We ran BEEF-vdW on oxygen replacing nitrogen (site 3 of 3) in Hf6TiC4N3 (R3m, rhombohedral) (substituted fraction x = 1/12) (remark: doubtful) and found that its DOS within ~0.4 eV of E_F is 0.238 states/eV per atom.
When the (110) Pt10GeSi4 surface (C2/m, monoclinic) (10.7-Å-thick slab) is calculated with GGA-PBEsol, the DOS within ~0.2 eV of E_F is 0.413 states/eV per atom.